First-principles data

When the bcc niobium (552)/(112) grain boundary (Σ3, asymmetric tilt about [1-10]) is calculated with LAK + Landauer transport (remark: the same calculation in r2SCAN missed its lab check), the resistance–area product (RA) is 0.538 fΩ m², the average electron reflection coefficient, incident from the (552) grain is 49.5 %, the average electron reflection coefficient, incident from the (112) grain is 50.1 % and the area-normalised Landauer conductance, G/A is 0.9271 ×10¹⁵ S/m². When a Cl atom (in ClH2HfO2; bonded to Hf; accepting an H bond from O) of the adsorbed product of the step O-HfCl2(OH)* + H2O → O-HfCl(OH)2* + HCl (earlier: HfCl4 binds at O-H and loses Cl as HCl, then H2O replaces the grafted group's Cl with OH, releasing HCl) on (101) surface of α-cristobalite SiO2 with a single-silanol density of 4.9 nm⁻² (at a coverage of 0.61/nm²) is calculated with HSE06 ΔSCF on r2SCAN+rVV10 geometries (remark: not checked against measurements; the product may have lower forms), the EB(Cl 2p3/2) − EB(Cl 2p3/2, Cl bonded to Hf in HfCl4 gas) is -1.20 eV. When the Cd–Cd pair (neutral atoms, isolated) (lowest state identified, spin-unrestricted SCF) is calculated with scalar-relativistic Hartree-Fock (remark: unlike r2SCAN's), the number of excess majority-spin electrons at a distance of 0.4 Å is 4, the number of excess majority-spin electrons at a distance of 0.45 Å is 2, the number of excess majority-spin electrons at a distance of 0.6 Å is 2, the number of excess majority-spin electrons at a distance of 1.6 Å is 2 and the number of excess majority-spin electrons at a distance of 1.8 Å is 2. When gaseous Ti(OtBu)3 (name: tris(tert-butoxo)titanium) is calculated with binary-encounter-Bethe (BEB) theory on Hartree-Fock orbitals with an ωB97M-V threshold (remark: not checked against measurements; Hartree-Fock's electronic state may differ from DFT's), the total EI cross section (50 eV) is 35.3 Å², the total EI cross section (70 eV) is 38.3 Å², the total EI cross section (100 eV) is 38.0 Å², the total EI cross section (200 eV) is 30.9 Å², the total EI cross section (500 eV) is 18.5 Å² and the total EI cross section (1000 eV) is 11.3 Å². When a Zn atom (bonded to 3 O; to 4 O without the defect; 1.88 Å from the defect) at an O vacancy (charge 0; the missing O was bonded to 1 In and 3 Zn; nearest metals In at 1.5 Å, Zn at 1.8 Å, Zn at 1.9 Å, Zn at 2.6 Å and Zn at 3.0 Å) in amorphous mixed oxide of indium, gallium and zinc in the atomic proportions 5:1:6 is calculated with DFT (r2SCAN) (remark: not checked against measurements; a learned potential made the glass; with the core hole its sign may differ), the initial-state Zn 1s core-level shift (CLS) from the mean Zn binding energy in the defect-free film is 0.85 eV and the change in the atom's initial-state Zn 1s binding energy on introducing the defect is 0.84 eV. We ran DFT (r2SCAN) on HfVSi (space group P4/nmm, no. 129) (DFT-r2SCAN optimised crystal structure) and found that its ρ₀λ product along a (constant mean free path approximation) is 13.4 ×10⁻¹⁶ Ω m², its (ρ₀λ)_c, constant mean free path is 31.0 ×10⁻¹⁶ Ω m² and its ρ0λ from the directionally averaged conductivity in the constant-mean-free-path approximation is 16.5 ×10⁻¹⁶ Ω m². When gaseous GeOI2 (name: diiodooxogermanium) is calculated with ωB97X-D3(BJ), the zero-point vibrational energy is 0.123 eV. We ran RPBE-D3//r2SCAN+rVV10 on AlCl3/Si(111):OH, with each top-layer Si bonded to a single OH (non-dissociative adsorption, θ = 0.87 nm⁻²) (remark: not checked against measurements; an idealized termination; counts from the monomer, though the vapour can be largely dimers) and found that its adsorption energy (negative if bound) is -1.55 eV. When HfSn2 (space group P6222, no. 180) (DFT-r2SCAN optimised crystal structure) is calculated with r2SCAN + SOC + Boltzmann transport with a constant relaxation time (remark: the same calculation in r2SCAN missed its lab check on Hall coefficients for a constant mean free path; the mean Hall coefficient's sign depends on the scattering that is assumed), the ordinary Hall coefficient R0 at 295 K in a weak field parallel to a (negative for electron-like carriers) is -1.77 ×10⁻¹⁰ m³/C, the normal Hall coefficient at 295 K in a weak magnetic field parallel to c (negative for n-type conduction) is -1.04 ×10⁻¹⁰ m³/C and the directionally averaged low-field Hall coefficient R0 at T = 295 K is -1.53 ×10⁻¹⁰ m³/C. We ran hybrid DFT (HSE06) on missing O atom near the interface of a SiO2 film on Si(001) (site in the amorphous SiO2 film, 0.6 Å off interface 2, CN = 2 (Si)) (remark: one site in one model) and found that its net spin magnetic moment in charge state +2 is 0.00 μB and its nearest Si–Si spacing across the vacancy for q = +2 is 4.70 Å. We ran harmonic transition-state theory on r2SCAN+rVV10//rev-vdW-DF2 on the reaction Ru(Cp)* + H* → Ru* + CpH* on Al-terminated RuAl(100) (remark: the same calculation in rev-vdW-DF2 missed its lab check on barriers; the path may rise further; only an estimate, as no saddle converged) and found that its log10 of the forward rate coefficient in s⁻¹ per surface site at 200 °C, for unit coverages of the reactants is -10.2, its log10 of the forward rate coefficient in s⁻¹ per surface site at 300 °C, for unit coverages of the reactants is -5.9, its log10 of the forward rate coefficient in s⁻¹ per surface site at 400 °C, for unit coverages of the reactants is -2.8 and its log10 kb (s⁻¹ per site, unit coverages) at 300 °C is 10.5. When Hf_Ga at the 180° domain wall parallel to (21-30) in hexagonal wurtzite GaN (stepped IDB* (a kink each 2½ cells), propagating through movement of those kinks, net defect charge +1, one defect in each 87 Å² of wall) is calculated with r2SCAN on r2SCAN+rVV10 geometries (remark: not checked against measurements), the pristine-wall migration barrier for the same area of wall is 1.135 eV. We ran HSE06 at r2SCAN's lattice on the C(B)-C(B) associate in cubic boron nitride (charge +1, Cs symmetry, atom: the defect's C with the longer distance to its nearest N, with 3 N as neighbours) and found that its largest wavenumber from the one-atom partial Hessian (rest of the lattice frozen) is 1038 1/cm. When the cleavage of the B–O bond of [B(OH)3-OSiH3]⁻ (a cluster model for borosilicate glass) by OH⁻ in water (explicit solvation by 3 extra waters, 1 molar etchant, dissociative channel) is calculated with ωB97M-V/SMD//B3LYP-D4 (remark: this method missed its lab check; continuum solvation is poor at so high a charge), the ΔEel(separated reactants → reactant complex) is -39.6 kJ mol⁻¹, the electronic energy of the first transition state relative to the separated reactants (B-O breaks) is -6.4 kJ/mol, the electronic energy of the intermediate relative to the separated reactants (with the bond broken and nothing in its place) is -37.2 kJ/mol, the ΔEel(TS2, B–O formation) vs. separated reactants is -3.5 kJ mol⁻¹ and the relative electronic energy of the product complex (separated reactants set to zero) is -63.4 kJ mol⁻¹. When CH3CHCHC/C49-TiSi2(021) (Si-terminated, a < c < b) is calculated with RPBE//rev-vdW-DF2 (remark: the same calculation in rev-vdW-DF2 missed its lab check), the formation energy referenced to gas-phase CH4 and H2 is 4.77 eV. We ran harmonic transition-state theory on r2SCAN+rVV10//rev-vdW-DF2 on the loss of one H atom from adsorbed HCN to the Ru(10-11) surface, leaving CN* and H* (remark: the same calculation in rev-vdW-DF2 missed its lab check on barriers) and found that its decadic logarithm of the forward rate coefficient in s⁻¹ at 200 °C is 9.7, its decadic logarithm of the forward rate coefficient in s⁻¹ at 300 °C is 10.3, its decadic logarithm of the forward rate coefficient in s⁻¹ at 400 °C is 10.8, its log10 kb (s⁻¹ per site, unit coverages) at 300 °C is 5.0 and its log10 of the reactive sticking probability at 300 °C is 0.0. When an O atom (bonded to 1 In and 2 Ga at 1.83 to 2.23 Å) in amorphous indium-gallium oxide (1:1 In:Ga) (quenched sample no. 2, free of defects) is calculated with HSE06 on r2SCAN geometries (remark: such values missed their lab check; a learned potential made the glass), the C_Q (e²qQ/h) of ¹⁷O is 6.74 MHz. When Cl on O's site in amorphous In-Ga-Zn oxide (In:Ga:Zn = 1:3:6) (at an O site originally bonded to Ga at 1.85 Å, Zn at 1.96 Å, Zn at 2.05 Å, In at 2.63 Å) is calculated with HISS (remark: a learned potential made the glass; not checked against measurements; one site in one model), the reaction energy for filling the oxygen vacancy with ½Cl2 (charge state 0 → +1, Fermi level at the CBM, negative if favorable) is -1.84 eV and the reaction energy for filling the oxygen vacancy with ½Cl2 (charge state +2 → +1, Fermi level at the CBM, negative if favorable) is -2.36 eV. When the reaction butanal → butanal* (bound by its C and its O) on hydroxylated m-ZrO2(-111) with 4.5 bridging OH/nm² (supercell area of 1.33 nm²) is calculated with ωB97M-V//r2SCAN+rVV10 (remark: r2SCAN+rVV10 missed its lab check on barriers), the ΔETS (vs. separated reactants) is -1.06 eV. We ran ωB97M-V//ωB97X-D3(BJ) on the gas-phase abstraction YCl3 + H → YCl2 + HCl (remark: this method missed its lab check on activation energies; the saddle lies below the separated products) and found that its enthalpic barrier at 298 K from infinitely separated reactants along the doublet reaction path is 59.2 kJ mol⁻¹. We ran ωB97M-V/SMD//B3LYP-D4 on the reaction of HF with Sn(OH)3–OSn(OH)3 (model compound for SnO2) that cleaves the Sn–O linkage in aqueous solution (no further explicit waters, etchant at 1 mol/L, a path on which the metal first binds the new group) (remark: this method missed its lab check; the metal has fewer neighbors than in many solids, so may react far more easily than its film; the metal may hold too few waters; ωB97M-V's barriers on metals are below measured ones; forms with a further bridge, which can be much lower, were left out) and found that its contribution of the gas-phase electronic energy to Δ‡G at T = 25 °C is 52.0 kJ mol⁻¹, its implicit solvation contribution to the free energy barrier at 25 °C is 26.4 kJ mol⁻¹, its zero-point energy contribution to the Gibbs free energy of activation at 25 °C is -12.2 kJ mol⁻¹, its thermal enthalpy part of the Gibbs energy barrier at 25 °C is -1.1 kJ mol⁻¹ and its −TΔS contribution to ΔG‡ at 25 °C is 1.4 kJ mol⁻¹. We ran r2SCAN+rVV10 on CH4 adsorbed on Mo(110)-(2×1)-O with 0.5 ML O in threefold hollows (non-dissociative adsorption, θ = 0.89 nm⁻²) (remark: not checked against measurements) and found that its adsorption energy (negative if bound) is -0.21 eV. We ran scalar-relativistic LDA on an isolated system of one neutral silver atom and one neutral iodine atom (lowest electronic state found, head-on collision, vs. center-of-mass energy) (remark: not checked against measurements) and found that its distance of closest approach at 1000 eV is 0.724 Å and its distance of closest approach at 3000 eV is 0.523 Å. When the etch reaction MgCl2(s) + CH4(g) → MgCl(CH3)(g) + HCl(g) of MgCl2(s) (space group R-3m) is calculated with RPBE//r2SCAN+rVV10 (remark: only r2SCAN+rVV10 has a lab check's verdict), the overall reaction energy per atom removed is 3.62 eV. We ran HSE06 on r2SCAN geometries on a Ga atom (bonded to 4 O; 2.96 Å from the defect) at an O vacancy (charge 0; the missing O was bonded to 1 In and 2 Ga; nearest metals Ga at 1.9 Å, In at 2.2 Å, Ga at 3.0 Å, In at 3.0 Å and Zn at 3.5 Å) in amorphous InGaZnO4 (remark: such values missed their lab check; a learned potential made the glass; includes a lasting rearrangement of the glass) and found that its quadrupole interaction constant C_Q of the ⁷¹Ga nucleus is -27.5 MHz. When an O atom (bonded to 2 Ga and 1 Zn; 3.77 Å from the defect) at interstitial H (charge -1; as H on metal; nearest metals Zn at 1.7 Å, Zn at 1.8 Å, Ga at 2.5 Å, Zn at 3.1 Å and Ga at 3.3 Å) in amorphous gallium-zinc oxide (1:1 Ga:Zn) is calculated with LAK on r2SCAN geometries (remark: such values missed their lab check; a learned potential made the glass; usually not the lowest form at this charge), the C_Q (e²qQ/h) of ¹⁷O is 5.33 MHz. When the gas-phase oxidative addition Ru(C2H5)Cp(CO) + Si2H6 → Ru(C2H5)(SiH3)2Cp(CO) is calculated with PBE0-D3(BJ)//ωB97X-D3(BJ) (remark: the same calculation in ωB97M-V missed its lab check on transition metals' reaction enthalpies; the bond is only partly broken in the product), the enthalpy change from reactants to products at 298 K is -116.9 kJ mol⁻¹. When the elementary step *CHOH → *COH + *H over Sc/Si-terminated ScSi(010) (lattice parameters ordered c < a < b) is calculated with optB88-vdW//rev-vdW-DF2 (remark: the same calculation in rev-vdW-DF2 missed its lab check), the energy barrier for the surface reaction from the adsorbed initial state is 0.96 eV. When Pca21-phase Hf0.5Zr0.5O2 with germanium on 3.12% of its cation sites and charge-uncompensated vacancies on 1.56% of its O sites (stress-free boundary conditions, one quasirandom Zr16Hf15GeO63 simulation cell, whole-cell polarization switching that swaps polar and spacer layers) is calculated with r2SCAN+rVV10, the mean anion–cation relative displacement is 0.535 Å and the average effective charge carried by an anion during switching is -1.95 e. We ran LAK + Boltzmann transport with a constant mean free path on sylvanite AgAuTe4 (r²SCAN meta-GGA geometry, axes labelled c, a, b from longest to shortest) (remark: not checked against measurements; without dispersion, so weakly bound layers or chains may lie too far apart; its Fermi surface is small, so slight doping could change this greatly; it has a gap, or nearly one, in some functional, so may be no metal) and found that its Δρ⊥/ρ0 (orbital, averaged over three axes, Bλ = 100 T·nm) is 9.3 %, its Δρ⊥/ρ0 (orbital, averaged over three axes, Bλ = 1000 T·nm) is 500 %, its orbital magnetoresistance with field parallel to current (average of three axes, B times mean free path = 100 T nm) is 1.3 % and its orbital magnetoresistance with field parallel to current (average of three axes, B times mean free path = 1000 T nm) is 9.7 %. When the formation of MoO2Br and CH3Br from MoO2Br2 and CH3 via gas-phase abstraction is calculated with ωB97X-D3(BJ), the entropy change from separated reactants to the transition state on the doublet potential energy surface at 298 K and 1 bar is -127.9 J/(mol K) and the ΔZPE‡ (doublet, relative to separated reactants) is 9.7 kJ mol⁻¹. We ran DFT (r2SCAN) on Mo_i in amorphous Ru50Zr50 (seeded in the largest open-volume sites and relaxed, site-averaged) (remark: not checked against measurements; a learned potential made the glass; some hops end in hardly any well; other atoms move most in some hops; some hops don't start from their lowest state) and found that its dissolution energy at the saddle point of the lowest-barrier hop, relative to bulk Mo is 2.04 eV.